Calculated properties

Q: What does r2SCAN meta-GGA give for AlCu₂Sr [#166]?
A: The rigidity modulus is 29 GPa and the Young modulus is 76 GPa.

Task: estimate the HSE06 hybrid DFT result for Na₂SiP₂O₈ [#147].
Answer: calculated smallest direct band-gap energy E_g,dir 7.06 eV

Task: estimate the r²SCAN+rVV10 result for Bi₁₆MoLaBa₃₈O₁₆ [#139].
Answer: net magnetization 0.00 Bohr magnetons per atom

Q: What does r2SCAN meta-GGA give for the (001) Au₅Rh₈Ti₁₂ surface [#139]?
A: The E_surf is 0.90 J/m2.

Q: What does r2SCAN meta-GGA give for Co₄Ca₇Na₅N₁₂ [#5]?
A: The mass density is 3.18 g/cm3, the formation energy with respect to competing phases is 57 meV per atom, the cohesion energy is 3.94 eV/atom and the electronic density of states at the Fermi level N(E_F) is 0.17 per eV per atom.

Q: What does r2SCAN meta-GGA give for the (133) surface of BaNi2P4 [Fddd] (no spin)?
A: The E_surf is 0.77 J/m2.

Q: What does r2SCAN meta-GGA give for the (101̄1) Na₃Ge₃SbSi₂O₁₄ surface [#150]?
A: The E_surf is 1.18 J/m2.

Q: What does r2SCAN meta-GGA give for the (213̄1) HfCaSr₃O₆ surface [#167]?
A: The E_surf is 1.14 J/m2.

Q: What does r2SCAN meta-GGA give for Y₂C₃N₆ [#12]?
A: The average volume per atom is 16.4 A^3/atom.

Task: estimate the r2SCAN meta-GGA result for MoLu₃La₃Sb₂ [#189].
Answer: calculated band gap E_g 0.00 eV

Q: What does r²SCAN+U give for V₄AlMg₄LiO₁₀ [#12]?
A: The mass density is 4.36 g/cm3 and the formation energy with respect to competing phases is 32 meV per atom.

Q: What does r2SCAN meta-GGA give for TiRa₄O₆ [#63]?
A: The mass density is 8.28 g/cm3, the formation energy with respect to competing phases is 45 meV per atom and the cohesion energy is 5.42 eV/atom.

Q: What does r2SCAN meta-GGA give for the (001) surface of BaYPt2 [Pmmn]?
A: The E_surf is 0.23 J/m2.

Q: What does r2SCAN meta-GGA give for half-Heusler SnPtMg?
A: The net magnetization is 0.00 Bohr magnetons per atom.

Task: estimate the r2SCAN meta-GGA result for cubic In₂O₃.
Answer: ΔE_f -1.85 eV/atom
When it is measured, the formation enthalpy is -221.3 kcal/mol, or -1.919 eV/atom (298 K).

Q: What does r²SCAN+rVV10 give for the (210) SnMg₂O₄ surface [#91]?
A: The E_surf is 1.74 J/m2.

Q: What does HSE06 hybrid DFT give for CaB₂C₄ [#38]?
A: The calculated smallest direct band-gap energy E_g,dir is 0.33 eV, the mass density is 2.30 g/cm3 and the formation energy with respect to competing phases is -24 meV per atom.

Q: What does r2SCAN meta-GGA give for ZnCuNd [#62] (remark: 4f moments left out)?
A: The net magnetization is 0.00 Bohr magnetons per atom.

Task: estimate the r²SCAN+rVV10 result for the (001) surface of LiIn2SbTe2 [I-4m2] (against: TiO2).
Answer: semilocal ionisation potential IP = E_vac − E_V 4.53 eV and E_vac − E_CBM (semilocal DFT) 3.73 eV

Q: What does r2SCAN meta-GGA give for Ti2RuO6 [Pmma]?
A: The maximum local magnetic moment is 0.94 μ_B, the saturation magnetisation μ_0M_s is 0.01 T and the unsigned degree of spin polarisation at E_F is 35 %.

Task: estimate the r²SCAN+rVV10 result for Ta3S [P4/nmm].
Answer: calculated band gap E_g 0.00 eV

Task: estimate the r2SCAN meta-GGA result for the (110) Bi₄Pd₃La₃ surface [#220] (slab: large).
Answer: H adsorption energy (r2SCAN) -0.28 eV, adsorption energy of CO calculated with the r²SCAN functional -1.17 eV and E_ads(H) − E_ads(CO) (r²SCAN) 0.89 eV

Q: What does r²SCAN+rVV10 give for Zn₄Mg₄As₂Te₃Se₂ [#160]?
A: The average volume per atom is 22.7 A^3/atom.

Task: estimate the HSE06 hybrid DFT result for Ca₂Ba₂NaB₃N₆ [#12].
Answer: calculated band gap E_g 3.47 eV